Simulation summary

Task: estimate the rev-vdW-DF2 result for solid Zn(C13H22N)(Et) (C13H22N has SMILES Cc1c(C)c(CCN(C)C)[c-](C)c1C) (molecular crystal, space group P21/c, 8 formula units per primitive cell).
Answer: mean Zn–C bond distance 2.138 angstrom, mean Zn–N bond distance 2.215 angstrom, intermolecular d_min(C···H) 2.68 angstrom, shortest intermolecular d(H···H) 2.12 angstrom, shortest intermolecular d(C···C) 3.33 angstrom and intermolecular d_min(Zn···C) 3.98 angstrom